Calculated properties

formula & symmetry & functional & remark & enthalpy of mixing ΔH$_{mix}$ from the Cm end members NaLi$_3$Be$_2$S$_4$ and NaLi$_3$Be$_2$Te$_4$ [meV per atom] \\
\hline
monoclinic NaLi$_3$Be$_2$Te$_3$S & No. 8 & hybrid DFT (HSE06) & doubtful: the cell and its end members may not have kept one structure & 11.07 \\
monoclinic NaLi$_3$Be$_2$TeS$_3$ & No. 8 & optB88-vdW & doubtful: it includes the strain energy of another functional's geometry & 20.20 \\